Simulation summary

tetragonal B2PN (P-4m2) / revPBE (remark: doubtful: it includes the strain energy of another functional's geometry) / alloy formation enthalpy from the F-43m parent compounds BN and BP 527.7 meV/atom
cubic B4PN3 (P-43m) / LDA (remark: doubtful: it includes the strain energy of another functional's geometry) / alloy formation enthalpy from the F-43m parent compounds BN and BP 493.4 meV/atom